{"compound": "Ba3Sc2S6", "space_group": "I4/mmm", "method": "PET-OMat-S (machine-learned potential)", "B0 [GPa]": 48}
{"compound": "Mg₂Hg₂STe₃", "space_group": "Pmm2", "method": "PBEsol", "conduction-band effective mass [mₑ]": 0.07}
{"compound": "Ga₃AlN₃Sb", "space_group": "Cm", "system": "-1.2% equibiaxial strain in (001)", "method": "PET-OMat-S (machine-learned potential)", "remark": "without LO-TO splitting", "maximum zone-center phonon frequency (no LO-TO splitting) [cm⁻¹]": 571}
{"compound": "Cs₂TlVSe₄", "space_group": "I4̄2m", "system": "uniaxially strained by -2.25% along [110]", "method": "AK13", "computed Eg (direct) [eV]": 2.078}
{"compound": "YTi₂N₃", "space_group": "I4/mmm", "method": "rMS-RPBEl", "V/N [Å3/atom]": 11}
{"compound": "SnGeSe₄", "space_group": "P4̄2c", "method": "r2SCAN", "stiffness matrix element C33 [GPa]": 35.96, "stiffness matrix element C44 [GPa]": 20.59, "Poisson's ratio (Voigt–Reuss–Hill average)": 0.302, "longitudinal sound velocity vl (polycrystalline) [km s⁻¹]": 2.817, "aggregate shear-wave velocity VS [km s⁻¹]": 1.500, "θD from the mean sound velocity [K]": 161.5}
{"compound": "HfTi₅N₆", "space_group": "P6̄m2", "method": "PBEsol", "E_f [eV/atom]": -1.8}
{"compound": "CaGaH5", "space_group": "F-43m", "method": "PBEsol", "conduction-band effective mass [mₑ]": 0.37}